Calculated properties

Calculations on RuWSc2C3 (Cm, #8) with DFT (r2SCAN) yield an ε2^inter(3 eV) of 11 and an ε2^inter(5 eV) of 9.7.

Calculations on Ga2YCa (Fm-3m, #225) with DFT (r2SCAN) yield an ε2^inter(3 eV) of 12 and an ε2^inter(5 eV) of 4.2.

Calculations on SnAg2BaGe (I4mm, #107) with DFT (r2SCAN) yield an ε2^inter(0.5 eV) of 19, an ε2^inter(0.75 eV) of 12, an ε2^inter(1 eV) of 11, an ε2^inter(1.25 eV) of 8.8, an ε2^inter(1.5 eV) of 7.8 and an ε2^inter(2 eV) of 12.

With DFT (r2SCAN), we obtain for Zn4WTa (F-43m, #216) an ε2^inter(3 eV) of 19 and an ε2^inter(5 eV) of 8.2.

With DFT (r2SCAN), we obtain for AlTaZr2 (Pmmm, #47) an ε2^inter(3 eV) of 15 and an ε2^inter(5 eV) of 9.5.

With r²SCAN+rVV10, we obtain for SbTe5 (P2/m) an ε2^inter(0.5 eV) of 62, an ε2^inter(0.75 eV) of 71, an ε2^inter(1 eV) of 83, an ε2^inter(1.25 eV) of 57, an ε2^inter(1.5 eV) of 50 and an ε2^inter(2 eV) of 22.

Calculations on Pt5Ca (P6/mmm, #191) with DFT (r2SCAN) yield an ε2^inter(0.5 eV) of 127, an ε2^inter(0.75 eV) of 57, an ε2^inter(1 eV) of 59, an ε2^inter(1.25 eV) of 38, an ε2^inter(1.5 eV) of 28 and an ε2^inter(2 eV) of 20.

Calculations on Ni9Cr2V (P4/mmm, #123) with DFT (r2SCAN) yield an ε2^inter(3 eV) of 18 and an ε2^inter(5 eV) of 6.2.